{"compound": "Pb", "space_group": "Fm-3m", "method": "DFT-r2SCAN", "ρ_calc [g/cm³]": 11.03, "energy relative to competing phases [meV atom⁻¹]": -1, "E_coh per atom [eV per atom]": 2.82, "N(E_F) [per eV per atom]": 0.49, "expt.": "density 11.34 g/cm³ (at STP), cohesive energy 195.2 kJ/mol (enthalpy of atomisation)"}
{"compound": "monoclinic NaGeSbO₅", "space_group": "C2/c", "method": "r²SCAN+rVV10", "ρ_calc [g/cm³]": 5.05, "energy relative to competing phases [meV atom⁻¹]": -1, "E_coh per atom [eV per atom]": 4.62}
{"compound": "orthorhombic SnGe₂O₆", "space_group": "Ibam", "method": "DFT-r2SCAN", "ρ_calc [g/cm³]": 4.01, "energy relative to competing phases [meV atom⁻¹]": 198, "E_coh per atom [eV per atom]": 4.76}
{"compound": "cubic Cu₇PbSb₈F₄₈", "space_group": "Fm3̄m", "method": "DFT-r2SCAN", "ρ_calc [g/cm³]": 3.83, "energy relative to competing phases [meV atom⁻¹]": 92, "E_coh per atom [eV per atom]": 3.64, "N(E_F) [per eV per atom]": 0.06}